Computed values

Crystal, Space group, Case, Method, ⁶⁹Ga quadrupole coupling constant [MHz], ηQ, Integrated spin magnetization in the atom's Voronoi volume [electrons], Spin-up minus spin-down s occupation in the atom's PAW sphere [electrons], Np↑ − Np↓ in the atom's PAW sphere [electrons], Integrated d spin density inside the atomic PAW sphere [electrons]
wurtzite GaN, P63mc, "Al on Ga's site next to interstitial N, charge 0, spin 1/2, about C1 symmetry, nucleus: Ga with 4 N at 1.86 to 1.93 Å, 1.86 Å from the atom with the most spin", HSE06 hybrid DFT, 12.8, 0.59, -0.001, -0.004, -0.009, 0.008